DFT results

| Compound | Case | Theory | Remark | Shortest Cl(adsorbate)–Ta(surface) bond length [Å] | Maximum Cl–Ta bond distance to the substrate [Å] | Height above the topmost non-hydrogen atom of the adsorbate-free surface [Å] |
|---|---|---|---|---|---|---|
| clean Ta(110) surface | Cl atom (bonded to 3 Ta of the surface; one of 2 alike) of reacted SiH2Cl2 (split into SiH (on Ta), H (on Ta) and 2 × Cl (on Ta)), surface coverage 0.81 nm⁻² | r2SCAN+rVV10 | other products may be lower | 2.52 | 2.63 | 1.9 |